r2SCAN on r2SCAN+rVV10 geometries gives a surface O atom (bonded to 2 Hf, and to Mo of the adsorbate; 0.1 Å above the adsorbate-free surface's top heavy atom) beside intact adsorbed MoOCl4 on bare monoclinic-phase HfO2 (-111) substrate (adsorbate coverage of 0.76 per nm²) a ground-state partial charge on O from Bader analysis of -1.10 e and a QTAIM charge of O in the presence of the core hole, including the hole's charge of -0.74 e.